Simulation summary

We ran PBEsol on Ir8Ni [I4/mmm] and found that its density of states within about 0.2 eV of the Fermi level is 1.062 states/eV per atom, its shear modulus (Hill average) is 209.8 GPa, its Young's modulus (Hill average) is 528.6 GPa, its elastic constant C11 is 667.3 GPa, its elastic constant C12 is 181.9 GPa and its elastic constant C13 is 251.2 GPa.